{"compound": "H-terminated Ge(100)-(2×1) (one H per dimer atom)", "system": "etch step (*Ge)GeF3 + H2O(g) → *GeH + GeF3(OH)(g) (H2O breaking the last Ge-Ge back bond; once the site has reacted with 2 HF), 1.28 nm² cell", "method": "transition-state theory on RPBE//r²SCAN+rVV10", "remark": "r2SCAN+rVV10 missed its lab check on barriers", "log10 of the rate of crossing the barrier in s⁻¹ (from the gas at 1 Torr, per free site, 25 °C)": -36.4, "log10 of the rate of crossing the barrier in s⁻¹ (from the gas at 1 Torr, per free site, 250 °C)": -19.9, "log10 of the rate of crossing the barrier in s⁻¹ (from the gas at 1 Torr, per free site, 600 °C)": -10.9}
{"compound": "H/Si(111) at a coverage of one H on every top-layer Si atom", "system": "etch step (*Si)Ge(OH)3 + HCl(g) → *SiH + GeCl(OH)3(g) (HCl breaking the last Ge-Si back bond), 1.15 nm² cell", "method": "transition-state theory on HSE06-D3(BJ)//r²SCAN+rVV10", "remark": "r2SCAN+rVV10 missed its lab check on barriers", "log10 of the rate of crossing the barrier in s⁻¹ (from the gas at 1 Torr, per free site, 25 °C)": -20.8, "log10 of the rate of crossing the barrier in s⁻¹ (from the gas at 1 Torr, per free site, 250 °C)": -11.3, "log10 of the rate of crossing the barrier in s⁻¹ (from the gas at 1 Torr, per free site, 600 °C)": -6.1, "log10 of the rate constant of crossing the barrier in s⁻¹ (from the adsorbed state, 25 °C)": -17.3, "log10 of the rate constant of crossing the barrier in s⁻¹ (from the adsorbed state, 250 °C)": -4.8, "log10 of the rate constant of crossing the barrier in s⁻¹ (from the adsorbed state, 600 °C)": 1.9}
{"compound": "alpha-cristobalite SiO2 (101) surface, single silanol coverage 4.9 /nm²", "system": "reaction O-WF5* + H2O2 → O-WF4(OOH)* + HF (co-reactant's ligand exchange; following O-H* + WF6 → O-WF5* + HF; the grafted W is bonded to one O of the surface), 1.63 nm² cell", "method": "transition-state theory on RPBE//r²SCAN+rVV10", "remark": "r2SCAN+rVV10 missed its lab check on barriers; a lower path may exist; the products lie above the transition state", "log10 of the rate of crossing the barrier in s⁻¹ (from the gas at 1 Torr, per free site, 100 °C)": -13.9, "log10 of the rate of crossing the barrier in s⁻¹ (from the gas at 1 Torr, per free site, 200 °C)": -11.2, "log10 of the rate of crossing the barrier in s⁻¹ (from the gas at 1 Torr, per free site, 300 °C)": -9.3, "log10 of the rate of crossing the barrier in s⁻¹ (from the gas at 1 Torr, per free site, 400 °C)": -8.1, "log10 of the rate constant of crossing the barrier in s⁻¹ (from the adsorbed state, 100 °C)": -6.0, "log10 of the rate constant of crossing the barrier in s⁻¹ (from the adsorbed state, 200 °C)": -2.5}
{"compound": "NH2/NH-terminated β-Si3N4(0001) (6.0 NH2/nm², 6.0 NH/nm²)", "system": "etch step (*N)2(*NH)SiF + H2O(g) → (*N)2SiF(OH)···*NH2 (H2O adding across the Si-N back bond (to *NH); biaxially strained by +2%), 1.56 nm² cell", "method": "transition-state theory on rev-vdW-DF2//r²SCAN+rVV10", "remark": "r2SCAN+rVV10 missed its lab check on barriers", "log10 of the rate of crossing the barrier in s⁻¹ (from the gas at 1 Torr, per free site, 25 °C)": -16.6, "log10 of the rate of crossing the barrier in s⁻¹ (from the gas at 1 Torr, per free site, 250 °C)": -8.9, "log10 of the rate of crossing the barrier in s⁻¹ (from the gas at 1 Torr, per free site, 600 °C)": -4.6, "log10 of the rate constant of crossing the barrier in s⁻¹ (from the adsorbed state, 25 °C)": -13.1, "log10 of the rate constant of crossing the barrier in s⁻¹ (from the adsorbed state, 250 °C)": -2.9, "log10 of the rate constant of crossing the barrier in s⁻¹ (from the adsorbed state, 600 °C)": 2.5}
{"compound": "4H-SiC(0001), with one H on each top Si atom", "system": "etch step (*C)3SiH + H(g) → (*C)2SiH2 + *C• (H• breaking the Si-C back bond, from the Si side), 0.98 nm² cell", "method": "transition-state theory on rev-vdW-DF2//r²SCAN+rVV10", "remark": "r2SCAN+rVV10 missed its lab check on barriers; a lower path may exist; on the hexagonally stacked one of this polytype's two terraces; semilocal DFT tends to lower or remove radicals' barriers", "log10 of the rate of crossing the barrier in s⁻¹ (from the gas at 1 Torr, per free site, 25 °C)": -2.1, "log10 of the rate of crossing the barrier in s⁻¹ (from the gas at 1 Torr, per free site, 250 °C)": 0.9, "log10 of the rate of crossing the barrier in s⁻¹ (from the gas at 1 Torr, per free site, 600 °C)": 2.4}
{"compound": "Cl-covered Si(001)-2×1", "system": "reaction SiH2(g) + Cl* → SiH2Cl* (insertion in a surface bond) at a surface Ge atom next to Si, 2.36 nm² cell", "method": "transition-state theory on rev-vdW-DF2//r²SCAN+rVV10", "remark": "not checked against measurements; a higher saddle may lie on the way; a lower path may exist; a structure isn't fully relaxed", "log10 of the rate of crossing the barrier in s⁻¹ (from the gas at 1 Torr, per free site, 800 °C)": 4.7, "log10 of the rate of crossing the barrier in s⁻¹ (from the gas at 1 Torr, per free site, 1000 °C)": 4.3}
{"compound": "H-covered In0.5Ga0.5P(001)-2×2", "system": "reaction Ga(CH3)3(g) + H* → Ga(CH3)2* + CH4(g) (exchange with a surface group; the molecule's C atom bonds to the surface group's H atom, and the rest of the molecule stays on the surface) at a surface P atom, one H on each dimer, 1.28 nm² cell", "method": "transition-state theory on rev-vdW-DF2//r²SCAN+rVV10", "remark": "not checked against measurements; one random arrangement of the alloy", "log10 of the rate of crossing the barrier in s⁻¹ (from the gas at 1 Torr, per free site, 400 °C)": -0.5, "log10 of the rate of crossing the barrier in s⁻¹ (from the gas at 1 Torr, per free site, 550 °C)": -0.3, "log10 of the rate of crossing the barrier in s⁻¹ (from the gas at 1 Torr, per free site, 700 °C)": -0.2, "log10 of the rate constant of crossing the barrier in s⁻¹ (from the adsorbed state, 400 °C)": 6.2, "log10 of the rate constant of crossing the barrier in s⁻¹ (from the adsorbed state, 550 °C)": 7.4, "log10 of the rate constant of crossing the barrier in s⁻¹ (from the adsorbed state, 700 °C)": 8.2}